As1 Ga3 N2 (space group I-4m2) by WC => theoretical band gap 0.00 eV
MgZrAg (space group P4/nmm) by r2SCAN => theoretical band gap 0.00 eV
C2H6Mg (space group P21/c) by rVV10 => theoretical band gap 2.51 eV
PdCu2Li2 (space group R-3m) by PBEsol => theoretical band gap 0.00 eV
BaAgCuSb2 (space group P4/nmm) by HSE12 => theoretical band gap 0.00 eV
Cl2 Ga1 I2 Y1 (space group P-1), -2% equibiaxial strain in (001) by HSE06 => theoretical band gap 2.41 eV
Ba-Au-Zn-Pb compound BaAuZn2Pb (space group I4mm), in the unit cell of BaAuZn2Ge by r2SCAN => theoretical band gap 0.00 eV
V2B (space group I4/mcm), at 5 GPa by AM05 => theoretical band gap 0.00 eV
ordered Hf0.25Zr0.25Ti0.5NbGe (space group Amm2) by HSE06 => theoretical band gap 0.00 eV
Pt2Pb3 (space group P-3m1) by HSE12s => theoretical band gap 0.00 eV
Se6 Sn1 Te4 Zr4 (space group P3m1) by r2SCAN => theoretical band gap 0.00 eV
Ta-V-Rh compound Ta2V3Rh (space group R-3m) by HSE06 => theoretical band gap 0.00 eV
Mn-Ru compound Mn7Ru (space group Im-3m) by HSE06 => theoretical band gap 0.00 eV
FrMnSb (francium manganese antimonide) (space group P4/nmm) by HSE06 => theoretical band gap 1.38 eV
ordered ZnS0.5Se0.5 (space group Cm) by r2SCAN => theoretical band gap 2.23 eV
Co3Ir2Si5 (cobalt iridium silicide) (space group C2/m), +1.6% [100] uniaxial strain by r2SCAN => theoretical band gap 0.00 eV
TiRuAs (titanium ruthenium arsenide) (space group P-62m) by PBEsol => theoretical band gap 0.00 eV
C6 Hf2 Si3 W1 (space group P3m1) by TASK => theoretical band gap 0.00 eV
U-Co-Al compound UCoAl (space group P-62m), +1.5% equibiaxial strain in (0001) by PBEsol => theoretical band gap 0.00 eV; vs experiment: unstrained UCoAl (ZrNiAl type, P-62m): band gap 0 eV (a metal, no gap)
Ge7 S5 Se1 Te1 (space group R3m) by r2SCAN => theoretical band gap 0.31 eV
C2 P1 Se1 Zr4 (space group P-6m2) by HSE06 => theoretical band gap 0.00 eV
Ca2CoPt3 (space group C2/m) by HSE06 => theoretical band gap 0.00 eV
Cd2LaRh (space group Cmcm), +1% uniaxial strain along [010] by r2SCAN => theoretical band gap 0.00 eV
ordered Sn0.5Ge0.5S0.25Se0.75 (space group I4/mmm), P = 4 GPa by HSE06 => theoretical band gap 0.00 eV